First-principles data

| formula | case | functional | remark | E_vac(P+ face) − E_vac(P− face) [eV] |
|---|---|---|---|---|
| freestanding (011)-oriented HfO2 thin film 8 cation layers thick, cut from the ferroelectric orthorhombic Pca2_1 phase | polarization along c, 2 OH⁻ adsorbed on the positive surface and 2 H⁺ on the negative surface per 37 Å² cell | LDA on r2SCAN+rVV10 geometries | not checked against measurements; it may have no barrier to the lower form; sensitive to the arrangement of H; only metastable | 0.67 |
| freestanding (101)-oriented ZrO2 thin film 7 cation layers thick, cut from the ferroelectric orthorhombic Pca2_1 phase | bulk P ∥ c, clean slab | r2SCAN+rVV10 | not checked against measurements; it may have no barrier to the lower form; only metastable | -1.42 |
| freestanding (011)-oriented Hf0.5Zr0.5O2 thin film 8 cation layers thick, cut from the ferroelectric orthorhombic Pca2_1 phase | polar axis c, Hf and Zr in alternate planes, at -3% biaxial strain, with 1 × (OH⁻ added on the positive face and H⁺ added on the negative face) per 35 Å² cell | LDA on r2SCAN+rVV10 geometries | not checked against measurements; sensitive to the arrangement of H | 0.69 |